First-principles data

## Bi2Mg2Sr in I4/mmm, under biaxial strain of -1% in the (001) plane
HSE06 results
V/N: 30.5 Å³/atom

## NiCs2O2 in I4/mmm
r²SCAN+rVV10 results
maximum local spin moment: 1.310 Bohr magnetons

## ZnYP in P-6m2
SevenNet-0 (machine-learned potential) results
elastic stiffness c44: 16.50 GPa
ν (Hill average): 0.424
longitudinal sound velocity v_l (polycrystalline): 4.059 km/s
aggregate shear-wave velocity V_S: 1.472 km/s
elastic-constant Debye temperature T_D: 186.9 K

## RhIrW2 in Cmmm
BLYP results
electronic DOS in a window of about ±0.2 eV centered on the Fermi energy: 0.549 states/eV per atom
mean Fermi velocity ⟨v_F⟩: 6.201 10⁵ m/s